Ge₂SiS₄ (No. 14), v_{Si} defect; HSE06; charge-state transition level (2+/0) referenced to the VBM: 0.89 eV; charge-state transition level (2+/0) under the CBM: 2.16 eV; charge-state transition level (0/2-) referenced to the VBM: 1.21 eV; charge-state transition level (0/2-) under the CBM: 1.84 eV; charge-state transition level (2-/4-) referenced to the VBM: 1.86 eV; charge-state transition level (2-/4-) under the CBM: 1.18 eV
YMnRuGe₂ (103) (No. 119), Mn termination above Ge and, on the other side, Ru termination above Ge; r2SCAN; mean surface excess energy per unit area: 1.36 J/m^2; average tensile surface stress (τ_11 + τ_22)/2: 0.3 N/m
ordered Mg₀.₅Zn₀.₅Se (No. 160), v_{Mg} defect; r2SCAN+rVV10 with HSE06 band edges; emission linewidth at 300 K for electron capture by the -1 charge state: 0.37 eV
Ti₃V₂O₉ (201̄) (No. 15), O termination above TiO, O and V₂O, from the bulk band edges; HSE06; valence band maximum below the vacuum level: 6.8 eV
BaSe₂ (No. 15), Sb_{Se} defect, under the most favorable growth conditions for the defect; r2SCAN+rVV10 with HSE06 band edges; formation energy at the VBM for charge state +1: 1.51 eV; formation energy at the VBM for charge state -1: 2.98 eV
ordered CdSe₀.₅S₀.₅ (No. 115), Hᵢ defect; r2SCAN+rVV10 with HSE06 band edges (remark: further charges may be stable); charge-state transition level (+/-) referenced to the VBM: 1.67 eV; charge-state transition level (+/-) under the CBM: 0.09 eV
SiC, Li migration by the interstitial mechanism, 4H, charge +1; CCSD(T) embedded in RPA+ (remark: this method missed its lab check); E_mig (within the (0 0 1) plane): 2.03 eV
Sc₆NiTe₂ (112̄0) (No. 189), 2 Sc termination above NiTe₂ and, on the other side, Sc termination above 2 Sc; r2SCAN; mean surface excess energy per unit area: 0.98 J/m^2; average tensile surface stress (τ_11 + τ_22)/2: 0.5 N/m
Ag₂GaBS₄ (101) (No. 82), Ag termination above S and, on the other side, S termination above B; r2SCAN; mean surface excess energy per unit area: 0.36 J/m^2; average tensile surface stress (τ_11 + τ_22)/2: 0.3 N/m
Ba₃TiS₅ (No. 140), v_{Ti}⁰ defect, Ti-rich limit; r2SCAN+rVV10; ΔE_f: 6.9 eV
ScMnFe (001) (No. 74), half a plane of Mn termination above Sc; r2SCAN; E_vac − E_F: 3.1 eV
C20H12FeN8Pd (P-1), (110) surface, ending in N (out of C2HN) over H, H, C2H (out of C2HN) and C, from the bulk band edges; HSE06; electron affinity: 3.2 eV
K₂SrP₄O₁₂ (No. 82), K_{Sr} defect, under the most favorable growth conditions for the defect; r2SCAN with HSE06 band edges (remark: further charges may be stable); formation energy at the VBM for charge state 0: 1.07 eV; formation energy at the VBM for charge state -1: 3.10 eV
NiO (Fm-3m), (100) surface, ending in NiO over NiO, from the bulk band edges; HSE06; valence band maximum below the vacuum level: 5.8 eV; vs experiment: NiO (Fm-3m): ionisation energy 5.4 eV
Cr₃C (100) (No. 62), Cr termination above C; r2SCAN; E_vac − E_F: 3.6 eV
CuInSeS (110) (No. 9), Cu termination above S, from the bulk band edges; r2SCAN; electron affinity: 4.9 eV